DFT results

At the HSE06 ΔSCF on r2SCAN+rVV10 geometries level, a Hf atom (bonded to 4 N, and to 2 O of the surface) of intact adsorbed Hf(NMe2)4 on HfO2(-111) (monoclinic, clean surface) (at a coverage of 0.76/nm²) (remark: its lab check passed, but had no case like this; less sure for a transition metal in a compound) shows a ΔEB(Hf 4f7/2) relative to the substrate line of -0.98 eV.
According to PBEsol ΔSCF on r2SCAN+rVV10 geometries, a Hf atom (in C13H17Hf; bonded to 11 C, and to O of the surface) of the adsorbed product of the step O-H* + Hf(MeCp)2Me(OMe) → O-Hf(MeCp)2Me* + MeOH on hydroxylated α-cristobalite SiO2(101) (single silanols, 4.9 OH/nm²) (at a coverage of 0.61/nm²) (remark: not checked against measurements; the product may have lower forms; less sure for a transition metal in a compound) has a core-level Hf 4f7/2 binding-energy shift (relative to Hf bonded to O and 11 C in gaseous Hf(MeCp)2Me(OMe)) of 0.47 eV.
At the HSE06 ΔSCF on r2SCAN+rVV10 geometries level, a Hf atom (bonded to 4 Cl and H) of intact adsorbed HfCl4 on Si0.5Ge0.5(100)-(2×1) slab whose dimer atoms each carry one H (at a coverage of 0.82/nm²) (remark: not checked against measurements; one random arrangement of the alloy; less sure, as electrons probably drifted into a level that the hole pulls down; less sure for a transition metal in a compound) shows a Hf 4f7/2 binding energy shift relative to Hf bonded to 4 Cl in gas-phase HfCl4 of -1.92 eV.
At the HSE06 ΔSCF on r2SCAN+rVV10 geometries level, a Hf atom (in C11H13Hf; bonded to 11 C, and to Cl of the surface) of reacted HfCp2Me2 (split into C11H13ClHf (with Cl from the slab, with no bond to the surface) and CH3 (on Si)) on Si(100)-(2×1), with one Cl on each dimer atom (coverage 0.85 per nm²) (remark: not checked against measurements; other products may be lower; less sure for a transition metal in a compound) shows a core-level Hf 4f7/2 binding-energy shift (relative to Hf bonded to 12 C in gaseous HfCp2Me2) of 0.03 eV.
At the PBEsol ΔSCF on r2SCAN+rVV10 geometries level, a Hf atom (in Cl3Hf; bonded to 3 Cl, and to 3 O of the surface) of the adsorbed product of the step O-H* + HfCl4 → O-HfCl3* + HCl on hydroxylated α-Al2O3(1-102), with 4.1 terminal OH and 4.1 bridging OH per nm² (coverage 0.82 per nm²) (remark: not checked against measurements; the product may have lower forms; less sure for a transition metal in a compound) shows a Hf 4f7/2 binding energy shift relative to Hf bonded to 4 Cl in gas-phase HfCl4 of -1.83 eV.
At the r2SCAN ΔSCF on r2SCAN+rVV10 geometries level, a Hf atom (in C9H24HfN3; bonded to 3 N, and to 2 O of the surface) of the adsorbed product of the step Hf(NEtMe)4 → Hf(NEtMe)3* + NEtMe* on clean wurtzite ZnO(10-10) (at a coverage of 0.75/nm²) (remark: not checked against measurements; the product may have lower forms; less sure for a transition metal in a compound) shows a chemical shift of the Hf 4f7/2 binding energy relative to hafnium bonded to 4 nitrogen atoms in gaseous tetrakis(ethylmethylamido)hafnium of 1.05 eV, an initial-state part of the Hf 4f7/2 shift (relative to Hf bonded to 4 N in gaseous Hf(NEtMe)4) of 2.00 eV and a final-state (screening) part of the Hf 4f7/2 shift (relative to Hf bonded to 4 N in gaseous Hf(NEtMe)4) of -0.95 eV.
At the RPBE ΔSCF on r2SCAN+rVV10 geometries level, a Hf atom (in C9H17HfN2; bonded to 2 N and 5 C, and to N of the surface) of the adsorbed product of the step HfCp(NMe2)3 → Hf(C5H5)(NMe2)2* + NMe2* on bare TiN(100) (coverage 0.86 per nm²) (remark: not checked against measurements; the program warned about the relaxation's electronic state; the product may have lower forms; less sure for a transition metal in a compound) shows a core-level Hf 4f7/2 binding-energy shift (relative to Hf bonded to 3 N and 5 C in gaseous HfCp(NMe2)3, after adding the adsorbate-free surface's work function) of -2.14 eV.
According to HSE06 ΔSCF on r2SCAN+rVV10 geometries, a Hf atom (bonded to 4 N) of gaseous tetrakis(ethylmethylamido)hafnium (Hf(NEtMe)4) (molecule in vacuo) (remark: its lab check passed, but lacked some of these elements; less sure for a transition metal in a compound) has a Hf 4f7/2 binding energy shift relative to Hf bonded to 4 Cl in gas-phase HfCl4 of -4.14 eV.